First-principles data

LAK ΔSCF on r²SCAN geometries predicts that the nearest metal to an H on metal at interstitial H (charge -1) in amorphous In-Ga oxide (In:Ga = 1:2) (remark: not checked against measurements; a learned potential made the glass; without the cell's charged background, about 0.2 eV higher per unit of positive charge; some sites include a lasting rearrangement of the glass; most sites probably have a lower form) has a Ga 2p ⟨ΔE_b⟩ over 22 Ga sites (zero at the mean Ga binding energy of the film without defects) of -0.29 eV, a lowest Ga 2p binding energy shift among 22 Ga sites with respect to the Ga average in the defect-free film of -0.65 eV, a XPS binding-energy shift of Ga 2p from the gallium average in the defect-free film (highest value among 22 sites where the probed atom is Ga) of 0.14 eV, a relative Ga 2p binding energy (Ga mean in the defect-free film set to zero), mean across the 8 sites with 3 O + 1 H coordination of -0.34 eV, a relative Ga 2p binding energy (Ga mean in the defect-free film set to zero), mean across the 12 sites with 4 O + 1 H coordination of -0.28 eV and an In 3d ⟨ΔE_b⟩ over 10 In sites (zero at the mean In binding energy of the film without defects) of -0.11 eV.
HSE06 ΔSCF on r²SCAN geometries predicts that a Ga atom (neighbours O at 1.84, 1.86 and 1.86 Å; H at 1.66 Å; nearest metal Zn at 2.73 Å; 1.66 Å from the defect) at an O vacancy holding one H (charge +1; as H on metal; the missing O was bonded to 3 Ga; nearest metals Ga at 1.8 Å, Ga at 1.9 Å, Ga at 2.9 Å, Ga at 3.5 Å and Zn at 3.5 Å) in amorphous GaZnO_x (Ga/Zn = 2/1) (remark: not checked against measurements; a learned potential made the glass; without the cell's charged background, about 0.2 eV higher per unit of positive charge) has a Ga 2p XPS binding energy shift vs. the mean over Ga atoms in the defect-free film of 0.24 eV.
HSE06 ΔSCF on r²SCAN geometries predicts that a Ga atom (neighbours O at 1.82, 1.85, 1.88 and 1.97 Å; nearest metal Ga at 2.82 Å; 2.32 Å from the defect) at an O vacancy (charge +2; the missing O was bonded to 4 Ga; nearest metals Ga at 2.1 Å, Ga at 2.1 Å, Ga at 2.3 Å, Ga at 2.4 Å and Ga at 3.1 Å) in Ga₂O₃ with an amorphous structure (remark: not checked against measurements; a learned potential made the glass; without the cell's charged background, about 0.2 eV higher per unit of positive charge) has a Ga 2p XPS binding energy shift vs. the mean over Ga atoms in the defect-free film of 0.78 eV.
HSE06 ΔSCF on r²SCAN geometries gives a Ga atom (with a share of the trapped electrons; neighbours O at 1.86, 1.88 and 1.92 Å; nearest metal Ga at 2.59 Å; 1.59 Å from the defect) at an O vacancy (charge 0; the missing O was bonded to 3 Ga; nearest metals Ga at 1.4 Å, Ga at 1.6 Å, Ga at 2.8 Å, Ga at 3.2 Å and Ga at 3.4 Å) in amorphous InGaO_x (In/Ga = 1/5) (remark: not checked against measurements; a learned potential made the glass) a Ga 2p XPS binding energy shift vs. the mean over Ga atoms in the defect-free film of -0.53 eV.